DFT results

| crystal | space group | case | method | remark | result |
|---|---|---|---|---|---|
| alpha-quartz silicon dioxide | - | point defect P_O, total magnetization (μB): 1 for q = +2, 2 for q = +1, metastable minimum for q = +1 | DD-r2SCAN | it has rearranged away from the named sites; one vibration describes it poorly; such values missed their lab check | SHR in charge state +2, from the geometry of charge state +1 49; effective phonon energy ħΩ in charge state +2, along the +2/+1 configuration coordinate 34 meV; SHR in charge state +1, from the geometry of charge state +2 220; effective phonon energy ħΩ in charge state +1, along the +2/+1 configuration coordinate 15 meV; emission FWHM at 0 K for electron capture in charge state +2 0.71 eV |
| β-silicon nitride | - | H_i-B_Si, total magnetization (μB): 0 for q = 0, 1 for q = -1, metastable minimum for q = 0 | HSE06 | a lower electronic state was found; one charge is never the lowest (negative U); one vibration describes it poorly; from an extrapolated curve; such values missed their lab check | SHR in charge state -1, from the geometry of charge state 0 35 |
| monoclinic HfO2 | P21/c | interstitial H next to interstitial N, net spin 0 μB at charge +2 and 1 μB at charge +1, in a metastable form at charge +2 | HSE06 | one charge is never the lowest (negative U); one vibration describes it poorly; from an extrapolated curve; such values missed their lab check | SHR in charge state +1, from the geometry of charge state +2 150 |
| IGZO (InGaZnO4) | P2/m | V_O-Ga_Zn, ordered-cation cell, O site, neighbours 3 In + 1 Zn, d_avg = 2.12 Å, M = 1 μB (q = +2), M = 0 μB (q = +1), metastable at q = +1 | HSE06 | one charge is never the lowest (negative U); the pair isn't bound at some charges; one vibration describes it poorly; such values missed their lab check | SHR in charge state +2, from the geometry of charge state +1 47; effective phonon energy ħΩ in charge state +2, along the +2/+1 configuration coordinate 29 meV; SHR in charge state +1, from the geometry of charge state +2 36; effective phonon energy ħΩ in charge state +1, along the +2/+1 configuration coordinate 23 meV; emission FWHM at 0 K for hole capture in charge state +1 0.41 eV |